Computed values

crystal	case	method	remark	result
wurtzite GaN	vacant N site paired with a Be dopant on a Ga site, charge +1, spin 1/2, about C3v symmetry, nucleus: N with 1 Be at 1.71 Å and 3 Ga at 1.94 to 1.97 Å, 3.3 Å from the atom with the most spin, mean of 3 alike	HSE06 hybrid DFT	this charge is never the stable one	integrated p spin density inside the atomic PAW sphere 0.004 electrons
rutile (TiO₂)	H at an interstitial site paired with H at an interstitial site, charge 0, spin 1, about C1 symmetry, nucleus: O with 3 Ti at 1.87 to 2.03 Å, 7.12 Å from the atom with the most spin	r2SCAN on HSE06 geometries	the sign means little, as η is near 1	oxygen-17 quadrupole coupling constant (QCC) 1.27 MHz
oxygen interstitial near the heterointerface of an amorphous SiO₂ film on amorphous InGaZnO₄	1.2 Å into the amorphous InGaZnO4 from interface 1, bonded to 1 In + 1 O at charge +2, bonded to 2 Ga + 1 In at charge -2, Fermi level at the VBM of amorphous InGaZnO4, against O2 molecules	HISS	one site in one model; not checked against measurements	formation energy for a defect charge of +1 -0.39 eV; formation energy for a defect charge of -1 4.09 eV
HI adsorbed on Ir(111) precovered with 2.9 CH2CHCH2 per nm²	1.03 nm² cell	rev-vdW-DF2	this method missed its lab check on clean surfaces; an adsorbed state may be short-lived	adsorption energy ΔE_ads (exothermic negative) -0.66 eV; coverage-induced change in adsorption energy from the clean surface (positive if weaker) 0.05 eV